At the r2SCAN+rVV10 level, Na2Te (sodium telluride) (Fm-3m, no. 225) (evaluated at temperature T = 300 K) shows a lattice thermal conductivity of 4.4 W m⁻¹ K⁻¹, a κ_lat without phonon-isotope scattering of 4.4 W m⁻¹ K⁻¹, a lattice thermal conductivity κL for 100 nm grains of 2.7 W m⁻¹ K⁻¹, a thermal diffusivity due to phonons of 3.4 mm²/s, a ρc_v of 1.27 MJ/(m³ K) and a Cv-weighted anharmonic phonon linewidth as % of frequency of 2.0.
At the r²SCAN level, HfP4S12 (I41/a, no. 88) (remark: without LO-TO splitting) shows a highest optical phonon frequency at Γ of 628 cm^-1.
According to r2SCAN+rVV10 and r2SCAN, Ag3NbSe2Te2 (Cmm2, no. 35) has an electron polaron coupling constant α of 0.296, an electron-polaron binding energy Eb of 5.5 meV, an electron polaron effective mass of 1.1 m_e, an αh of 0.202, a polaron binding energy Ep (holes) of 3.7 meV and a m_pol (holes) of 0.50 m_e.
According to r2SCAN+rVV10, ordered Ba0.5Ca0.5Te (R-3m, no. 166) (evaluated at temperature T = 300 K) has a phononic part of the thermal conductivity for heat flow along the crystallographic a axis of 4.3 W m⁻¹ K⁻¹, a lattice contribution to the b-axis thermal conductivity of 4.3 W m⁻¹ K⁻¹ and a κL,c of 5.2 W m⁻¹ K⁻¹.
According to r²SCAN, YF3 (P63/m) has a root-mean-square displacement of Y along one axis at 0 K of 0.035 Å and a root-mean-square displacement of F along one axis at 0 K of 0.058 Å.
At the r2SCAN+SOC level, valence-band holes in tetragonal yttrium oxyfluoride (P4/nmm, no. 129) shows a (S²σ/τ)_max at T = 300 K of 49 ×10¹⁰ W/(m K² s), a (S²σ/τ)_max at T = 600 K of 78 ×10¹⁰ W/(m K² s) and a (S²σ/τ)_max at T = 900 K of 92 ×10¹⁰ W/(m K² s).
At the r²SCAN level, B4Ti3 (Immm, no. 71) (evaluated at temperature T = 600 K) (remark: metallic, and in good metals electrons carry most of the heat; by r2SCAN, their part is 56 W/(m K) at 300 K; the lattice part leaves out scattering by electrons, so may be too high) shows a phononic part of the thermal conductivity for heat flow along the crystallographic a axis of 44 W m⁻¹ K⁻¹, a lattice contribution to the b-axis thermal conductivity of 39 W m⁻¹ K⁻¹ and a κL,c of 30 W m⁻¹ K⁻¹.
According to r2SCAN+rVV10, In2Mg2SSe4 (P-3m1, no. 164) (evaluated at temperature T = 300 K) has a phononic part of the thermal conductivity for heat flow along the crystallographic a axis of 3.6 W m⁻¹ K⁻¹, a lattice contribution to the b-axis thermal conductivity of 3.6 W m⁻¹ K⁻¹ and a κL,c of 0.90 W m⁻¹ K⁻¹.
At the r²SCAN level, CsF2 (I4/mmm) shows a root-mean-square displacement of Cs along one axis at 0 K of 0.049 Å and a root-mean-square displacement of F along one axis at 0 K of 0.085 Å.
At the r2SCAN+U level, Ba2NiUO6 (Fm-3m) (at 300 K) shows a median mean free path of heat carriers of 8.9 nm, a median group velocity of heat-carrying phonons of 2.6 km/s and a thermal-conductivity-weighted median phonon lifetime of 5.0 ps.
According to r2SCAN+U, columbite cobalt niobate has an average on-site harmonic force constant for cobalt of 154 N/m, an average on-site harmonic force constant for niobium of 505 N/m and an average on-site harmonic force constant for oxygen of 222 N/m.
According to r2SCAN+rVV10, BaAl2Cl8 (barium tetrachloroaluminate) (P2/c, no. 13) has a specific heat at constant volume at 298 K of 0.519 kJ/(kg K).
According to r²SCAN, Ba2O3Pd (Immm, no. 71) has a wavenumber shift per unit pressure of the highest-lying mode of 11.4 cm-1/GPa, a Grüneisen constant of the highest-frequency vibration of 2.15, a γ_min for phonon modes with ω ≥ 50 cm-1 of 1.01 and a bulk modulus of 95 GPa.
According to r2SCAN+SOC, valence-band holes in C4OsSc3 (C2/m, no. 12) (remark: The undoped crystal's own electrons and holes change the coefficient by 10 μV/K or more up to 10²¹ per cm³ at 300 K, up to 10²¹ at 600 K and up to 10²¹ at 900 K, and the second set's often at heavier doping and lower temperature too. Those values hang on the overlap, and on giving electrons and holes the same relaxation time. r2SCAN can close a real gap. HSE06 gives these bands no gap) has a (S²σ/τ)_max at T = 300 K of 3.2 ×10¹⁰ W/(m K² s), a (S²σ/τ)_max at T = 600 K of 7.2 ×10¹⁰ W/(m K² s) and a (S²σ/τ)_max at T = 900 K of 7.7 ×10¹⁰ W/(m K² s).
According to HSE06, AgBiO8Se2 (I-4, no. 82) has an ε∞ of 4.21, an index of refraction of 2.05, a birefringence Δn of 0.039, an optical reflectivity at photon energies below Eg of 0.119 and an electronic contribution to the polarizability of 19.0 Å³ per formula unit.
At the r²SCAN level, BaNi2Si2 (Cmcm, no. 63) shows a phonon cutoff frequency of 417 cm^-1, an average phonon wavenumber of 215 cm^-1, an equivalent Debye temperature for the first phonon frequency moment of 412 K, a width of the widest forbidden frequency range between phonon bands of 40 cm^-1, a zero-point energy correction of 40.0 meV per atom and a specific heat at constant volume at 298 K of 0.360 kJ/(kg K).